rhombohedral GdGa<sub>3</sub>O<sub>6</sub> (R3, No. 146), +2.4% strain along [0001], no Poisson relaxation by RS-DDH → max. atomic spin moment m<sub>s</sub> 6.842 Bohr magnetons
monoclinic Pb<sub>2</sub>O<sub>3</sub> (lead sesquioxide) (P2<sub>1</sub>/c, No. 14), +3% uniaxial strain parallel to [100] by SevenNet-l3i5 (machine-learned potential) → E<sub>strained</sub> − E<sub>unstrained</sub> 4.299 meV per atom, tension-positive uniaxial stress 2.773 GPa